First-principles data

[r2SCAN] zinc blende magnesium selenide, +1.2% biaxial strain in the (001) plane: density ρ = 3.253 g/cm³, mean nearest-neighbor separation = 2.578 angstrom, shortest Se–neighbor distance in the first coordination shell = 2.578 angstrom, longest Se–neighbour distance in the first coordination sphere = 2.578 angstrom, perpendicular strain ε⊥ along the (001) normal = -1.681 % [expt.: unstrained MgSe (rock salt, Fm-3m): density 4.21 g/cm³]
[r2SCAN] tetragonal GaAl2N2Sb (space group No. 119): density ρ = 4.754 g/cm³, mean nearest-neighbor separation = 2.095 angstrom, lattice parameter a = 3.162 angstrom, lattice constant c = 19.10 angstrom, ⟨dNN⟩ (Sb site, 4-fold coordination) = 3.023 angstrom
[r2SCAN] orthorhombic Ru2Cu2Co (space group No. 71): density ρ = 10.23 g/cm³, mean nearest-neighbor separation = 2.571 angstrom, lattice parameter a = 2.657 angstrom, b-axis length = 3.594 angstrom, lattice constant c = 13.19 angstrom, ⟨dNN⟩ (Cu site, 12-fold coordination) = 2.614 angstrom
[r2SCAN] Nb2GaP (space group R-3m): density ρ = 6.960 g/cm³, mean nearest-neighbor separation = 2.513 angstrom, lattice parameter a = 3.557 angstrom, lattice constant c = 18.71 angstrom, ⟨dNN⟩ (Nb site, 6-fold coordination) = 2.586 angstrom